Simulation summary

wurtzite AlN [P63mc], Ga on Al's site next to Ti on Al's site, charge 0, spin 1/2, about C1 symmetry / r2SCAN on HSE06 geometries / total net spin on aluminum atoms: 0.05 electrons / total net spin on gallium atoms: 0.01 electrons / total net spin on nitrogen atoms: 0.09 electrons / total net spin on titanium atoms: 0.85 electrons
bare Nb(110), ordered monolayer of the carboxylic acid C5H10O2 (R-COOH → RCOO* + ½ H2, R = butyl), 5.21 molecules per nm², 2 per cell / rev-vdW-DF2 (remark: this kind of calculation missed its lab check; such changes were mostly too negative; a carboxylate has bent over, and binds through its carbon too) / work function change upon coating: -1.18 eV